First-principles data

## Bi<sub>4</sub>Se<sub>4</sub>IBr<sub>3</sub> (space group Pm)
PBEsol results
remark: doubtful: the cell and its end members may not have kept one structure
energy of mixing from BiSeI and BiSeBr in the Pnma structure: 2.628 meV/atom

## Bi4Se4I3Br (space group Pm)
r2SCAN results
remark: doubtful: the cell and its end members may not have kept one structure
energy of mixing from BiSeI and BiSeBr in the Pnma structure: 2.729 meV/atom